DFT results

ZrRuN (zirconium ruthenium nitride) (P4/nmm) | DFT (r2SCAN) | V/N 14.1 Å³ per atom
gamma titanium aluminide, under 4 GPa pressure | DFT (PBE) | V/N 15.7 Å³ per atom
HfZrTiN3 (hafnium zirconium titanium nitride) (I4mm) | PET-OMAD-S (machine-learned potential) | V/N 10.9 Å³ per atom
Ti2RuCu (P4mm) | PET-OMat-S (machine-learned potential) | V/N 14.6 Å³ per atom